Calculated properties

Compound	Case	Theory	Remark	O 1s XPS binding energy shift (initial-state approximation) referenced to the mean of all O sites in the defect-free film [eV]	Initial-state oxygen 1s core-electron binding energy minus that of the same atom without the defect [eV]
amorphous form of InGaZnO4	O atom (bonded to 2 In and 1 Zn; 3.39 Å from the defect) at an O vacancy holding one H (charge -1; as H on metal; the missing O was bonded to 3 In; nearest metals In at 1.9 Å, In at 2.0 Å, In at 2.2 Å, Zn at 3.0 Å and In at 3.1 Å)	r²SCAN	not checked against measurements; a learned potential made the glass; it may ionize in a larger cell; metals trap two of the electrons, and in HSE06 such forms are almost never as stable as charge +1; without the cell's charged background, about 0.2 eV higher per unit of positive charge; with the core hole its sign may differ	-0.64	-0.14